compound & symmetry & case & theory & remark & result & lab value \\
\hline
NaRb$_5$Se$_3$ & P$\bar{6}$2m & - & PBE+D3(BJ) & doubtful: it includes the strain energy of another functional's geometry & ΔH$_f$ -0.94 eV/atom & - \\
ReMoW$_2$S$_8$ & P3m1 & (11$\bar{2}$0)-plane biaxial strain: +0.8% & GFN1-xTB (tight binding) & doubtful: it relaxed to a cell whose proportions differ from the given one's by over 8% & electronic density of states near the Fermi level (within about 0.4 eV) 0.212 states/eV per atom; elastic strain energy 0.731 meV/atom; average in-plane stress (tensile positive) 0.846 GPa & - \\
WS$_2$ & - & isolated sheet, uniaxial Δa/a$_0$ = +0.5%, with a the shortest lattice vector & GFN1-xTB (tight binding) & - & min. optical phonon freq. at Γ (imag. as negative) 306.9 cm-1 & - \\
Al$_2$InScN$_4$ & P2/m & - & DFT-PBEsol & - & unit-cell edge length a 5.247 Å; lattice parameter b 3.058 Å; c-axis length 5.324 Å; mass per unit volume 5.553 g/cc; nearest-neighbor distance averaged over all atoms 2.108 Å & - \\
ordered InSe$_{0.75}$S$_{0.25}$ & P$\bar{6}$m2 & - & PET-OMAD-S+D3(BJ) (machine-learned potential) & - & ΔH$_f$ -0.46 eV/atom & - \\
AlTi & C2/m & - & MACE-MPA-0 (machine-learned potential) & - & volume 16.2 Å³ per atom & - \\
LaMg2Al3 & P6/mmm & - & DFT-PBEsol & - & elastic tensor component C$_{33}$ 130.8 GPa; elastic tensor component C$_{44}$ 40.16 GPa; Hill-averaged Poisson ratio 0.224; speed of sound (longitudinal, polycrystalline) 5.728 km s⁻¹; transverse elastic wave velocity in the polycrystal 3.415 km s⁻¹; Θ$_D$ (elastic) 404.7 K & - \\
WSeTe & P6$_3$mc & - & PBE+D3(BJ) & - & min. optical phonon freq. at Γ (imag. as negative) 27.53 cm-1; average high-frequency dielectric constant 15.09 & - \\
AlBNAs & R3m & (0001)-plane biaxial strain: -0.75% & HSE06@PBE & - & theoretical electronic band gap 0.85 eV & - \\
FeCo & Amm2 & - & optB88-vdW & - & electronic density of states near the Fermi level (within about 0.2 eV) 0.948 states/eV per atom; spin polarization near the Fermi level -63.05 %; largest atomic spin magnetic moment 2.617 Bohr magnetons & FeCo (Pm-3m): ordered moment = 2.9 μB (for Fe, ordered alloy, neutron diffraction and magnetometer) \\
V$_2$H & C222 & (100)-plane biaxial strain: -0.8% & DFT-PBE & - & volume 9.8 Å³ per atom & - \\
MoNb$_7$N$_8$ & Pmm2 & (010)-plane biaxial strain: +1.6% & DFT-PBEsol & - & volume 10.6 Å³ per atom & - \\